DFT results

V_As near the interface of Al2O3 with cation-terminated In0.5Ga0.5As(001), within the In0.5Ga0.5As layer, 4.8 Å from its lower (001) face (cation-terminated) adjoining Al2O3 at interface 2, first shell 2 Ga + 2 In by HSE06 (remark: one site in one model; a metastable level; this method missed its lab check; includes rebonding) → defect level above the In0.5Ga0.5As VBM for a change of charge from 0 to -1 with atoms frozen in the initial-state geometry 1.17 eV, relaxation energy after the vertical transition from charge 0 to -1 0.65 eV, defect level above the In0.5Ga0.5As VBM for a change of charge from -1 to 0 with atoms frozen in the initial-state geometry -0.02 eV, relaxation energy after the vertical transition from charge -1 to 0 0.54 eV, configuration-coordinate difference ΔQ between the 0 and -1 charge states 15.3 amu^½ Å